First-principles data

Q: What does r²SCAN+SOC give for a neutral Ti monovacancy (VTi) (next to 10 Ge) in Ga1 Ge7 Ti4 in C2 (48 atoms per supercell)?
A: The DOS near E$_{F}$ (about ±0.4 eV) is 0.327 states/eV per atom.

Q: What does DFT-LDA give for a sheet of WMoS3Te in Cm (2 layers) (remark: doubtful)?
A: The EA is 5.63 eV.

Task: estimate the r2SCAN meta-GGA result for Au replacing Co ($\mathrm{Au_{Co}}$) in Co1 Ga1 Ir1 V1 in F-43m (1 of 8 replaced).
Answer: DOS near E$_{F}$ (about ±0.4 eV) 0.487 states/eV per atom, spin polarization ratio near the Fermi energy 61.88 %, total magnetization of the cell 17.56 μ_B and largest single-site spin moment (m$_{max}$) 1.698 μ_B

Q: What does rev-vdW-DF2 give for the (010) surface plane of Ag1 Cu1 O2 in P2$_{1}$/c (slab thickness = 4.9 Å)?
A: The vacuum work function is 5.33 eV.

Task: estimate the SevenNet-0 (machine-learned potential) result for Ni1 Ru2 Sc3 in P4/mmm.
Answer: formation energy -0.60 eV/atom

Task: estimate the GGA-PBEsol result for the (11-20) surface plane of Ag2 Ge2 La1 Sr1 in P-3m1 (slab thickness = 6.8 Å).
Answer: DOS near E$_{F}$ (about ±0.2 eV) 0.805 states/eV per atom

Task: estimate the r2SCAN meta-GGA result for the (11-20) surface plane of Cr1 Cs1 Se2 in R-3m (slab thickness = 3.9 Å).
Answer: calculated electronic band gap 0.00 eV

Task: estimate the HSE06 hybrid DFT result for the (110) surface of Ti3Ru in Fm-3m (4.4 Å film).
Answer: calculated electronic band gap 0.00 eV

Q: What does HSE06 hybrid DFT give for Bi substituting for S in a sheet of SnSSe (1 in 12) (remark: doubtful)?
A: The ionization potential is 6.20 eV.

Q: What does optB88-vdW give for Sr2Ir2O7 in Fd-3m?
A: The DOS near E$_{F}$ (about ±0.4 eV) is 0.758 states/eV per atom and the largest single-site spin moment (m$_{max}$) is 0.006 μ_B.

Q: What does GGA-PBEsol give for the (110) surface plane of Fe3 Ta2 Zr1 in P4/mmm (slab thickness = 8.6 Å)?
A: The vacuum work function is 4.33 eV.

Task: estimate the MS-PBEl result for Br replacing Se (BrSe) (3-fold site) in Sb8 Se3 in C2/m (1 of 9 replaced).
Answer: DOS near E$_{F}$ (about ±0.4 eV) 0.261 states/eV per atom

Q: What does r²SCAN+SOC give for the (11-20) surface plane of C3 Nb3 Zr1 in R3m (slab thickness = 7.9 Å)?
A: The vacuum work function is 3.37 eV.

Task: estimate the r2SCAN meta-GGA result for a neutral O interstitial in Ca5Sn2Sb in I4/mcm (32-atom cell, from the pure elements).
Answer: formation enthalpy -6.01 eV

Task: estimate the r2SCAN meta-GGA result for a neutral B interstitial in Zr3RhCu2Al3 in P31m (27-atom cell, from the pure elements).
Answer: formation enthalpy 0.65 eV

Task: estimate the r²SCAN0 result for Ba replacing Rb (BaRb) in As2 Cs3 Cu2 Rb1 in Pm (1 of 4 replaced) (remark: doubtful: the k-mesh, or the interpolation on it, may be too coarse).
Answer: calculated largest energy gap near the Fermi level 1.229 eV, total magnetization of the cell 1 μ_B and largest single-site spin moment (m$_{max}$) 0.029 μ_B

Task: estimate the HSE06 hybrid DFT result for Au1 Bi1 Sr1 in P6$_{3}$mc.
Answer: calculated electronic band gap 0.00 eV

Q: What does GGA-PBEsol give for the (100) surface of HfNiSi2 in P4/nmm (3.7 Å film)?
A: The surface energy is 2.07 J/m2.

Q: What does GGA-PBEsol give for ordered BaSe$_{0.5}$Te$_{0.5}$ in Pmmn?
A: The volume per atom is 38.4 A^3/atom.

Task: estimate the DFT-LDA result for Bi2Sn3As6 in Cm.
Answer: DOS near E$_{F}$ (about ±0.4 eV) 0.290 states/eV per atom

Task: estimate the SOGGA result for the (11-20) surface of Mg2CdZnO4 in P3m1 (8.3 Å film).
Answer: EA 3.98 eV

Task: estimate the GGA-PBEsol result for Hf1 Pd1 Zn4 in P4/mmm.
Answer: formation energy -0.27 eV/atom

Task: estimate the HSEsol result for the (11-20) surface plane of Co1 Cu2 in P-6m2 (slab thickness = 6.2 Å) (remark: doubtful: it includes the strain energy of another functional's geometry).
Answer: surface energy 1.85 J/m2

Q: What does rVV10 give for Pt1 Se4 Zr1 in C2/m?
A: The volume per atom is 24.8 A^3/atom.